DFT results

- Ag2InSbSe4 (Cmme): PBEsol formation enthalpy -0.24 eV/atom
- V5Rh6Ni (Immm), -3% uniaxial strain along [100]: r²SCAN distance from nickel to the furthest atom in its first coordination sphere 2.701 Å, mean transverse normal strain 1.230 %
- AgLiP2Sr2 (Pmma): r²SCAN energy difference ΔE with respect to the P-6m2 ordered configuration 0.413 meV atom⁻¹
- MgZn4S3Se2 (Imm2): HSE06 bulk modulus B 66 GPa
- NZr6 (P-31m): SevenNet-0 (machine-learned potential) (remark: without LO-TO splitting) top zone-centre optical mode 446 cm^-1
- Al2Ca6O (Fm-3m): HISS DOS within ~0.2 eV of EF 0.854 states/eV per atom, elastic constant C11 12.34 GPa, elastic constant C12 50.16 GPa, elastic constant C44 38.79 GPa
- Mo2S2SeTe, sheet, +2.4% biaxial strain in its plane: r2SCAN+rVV10 spectral absorptance of the suspended film at a wavelength of 589 nm 6.997 %, spectral absorptance of the suspended film at a wavelength of 193 nm 11.96 %
- Cs2PbF2Br2Cl2 (Fmmm): PET-MAD-S 1.6 (machine-learned potential) volume 31.7 Å³/atom
- Mn7Al2 (P-3m1): PBEsol (remark: doubtful) volume 11.1 Å³/atom
- Pt2Ta (Immm): BEEF-vdW DOS within ~0.2 eV of EF 0.573 states/eV per atom, average Fermi velocity 5.591 10⁵ m/s
- CdCl6K2Sn (R3), in the unit cell of K2CdSnBr6: r²SCAN avg. NN distance rNN 2.775 Å, ⟨d⟩ from the Cl site to its 4 NNs 3.121 Å
- C12In, 2D sheet: r2SCAN+rVV10 (remark: doubtful) vacuum work function 3.54 eV
- Fe2GeMn2Sc4Si3 (Pm), -3% equibiaxial strain in (010): HSE06 net spin moment 1.07 μB per atom
- O3SnZr (P4mm), under uniaxial strain of -1% in the [110] direction: rSCAN orientationally averaged effective hole mass (harmonic average) 0.531 m₀
- Al3GaInSb5 (R3m): HSE06 a-axis length 4.411 Å, length of lattice vector c 54.04 Å, calculated density 4.783 g/cm^3, avg. NN distance rNN 2.680 Å, minimum distance from In to its nearest neighbors 2.762 Å, distance from indium to the furthest atom in its first coordination sphere 2.823 Å
- Hf3O11Sr4Ti (Pm): r²SCAN a-axis length 5.741 Å, cell parameter along the b axis 5.728 Å, length of lattice vector c 8.127 Å, calculated density 6.896 g/cm^3, avg. NN distance rNN 2.130 Å, β angle of the conventional unit cell 90.57 deg
- Fe2MnPdPt2 (P4mm), in the unit cell of MnFe2PdNi2: LDA net spin moment 1.36 μB per atom
- GaNiPtRh (F-43m): PBEsol DOS within ~0.2 eV of EF 1.142 states/eV per atom, average Fermi velocity 1.943 10⁵ m/s, spin polarisation in the vicinity of the Fermi level -63.15 %, largest local magnetic moment (spin contribution) 0.568 μB, magnetocrystalline anisotropy per atom (positive favours an easy axis over an easy plane) 0.000 meV atom⁻¹, K_MCA (> 0 for an easy axis) 0.000 MJ/m³
- MoOs3 (Pmmn): MACE-MPA-0 (machine-learned potential) (remark: without LO-TO splitting) top zone-centre optical mode 195 cm^-1
- C6Si5Sn (R3), under uniaxial strain of -2% in the [0001] direction: LDA (remark: doubtful) CBM effective mass 0.38 m₀
- orthorhombic ferrous disulfide: optB86b-vdW theoretical lowest direct band-gap energy E_dir 1.187 eV
- Cs2GeF6 (Fm-3m): GW (G₀W₀@r2SCAN) theoretical lowest direct band-gap energy E_dir 10.82 eV
- CdSSeSn (P2/m), -0.8% equibiaxial strain in (001): r²SCAN 50th-percentile optical transition energy 3.182 eV, E(ε) − E(0) 1.017 meV atom⁻¹, mean in-plane normal stress in the tension-positive convention -0.762 GPa
- La2MgMoO6 (R-3): PBEsol DOS within ~0.2 eV of EF 0.440 states/eV per atom, spin polarisation in the vicinity of the Fermi level 99.99 %, largest local magnetic moment (spin contribution) 1.465 μB